First-principles data

W3MoN6 (P63/mcm) (face: (0 0 1), rich: N) was studied in PBEsol, where its E_surf of the energetically preferred (001) termination in the N-rich limit equals 1.90 J/m2.
Within r2SCAN, Mo8Al3N16 (R-3m, No. 166) (face: (0 0 1), rich: N) is found to have an E_surf of the energetically preferred (001) termination in the N-rich limit of 1.61 J/m2.